First-principles data

defective SrTiO3 in the perovskite structure with 1 Sr vacancy and 2 Ti-site Ta per 8 f.u., lowest-energy configuration found, zero stress, space group P2, pseudocubic axes with a ≤ b ≤ c / PBEsol (remark: not checked against measurements) / lattice parameter a 3.884 Å / lattice parameter b 3.891 Å / cell length c 3.949 Å / V_cell/Z 59.67 Å3 / average cation–anion–cation bond angle between linked octahedra 169.3 deg / maximum lattice angle deviation from 90° 0.1 deg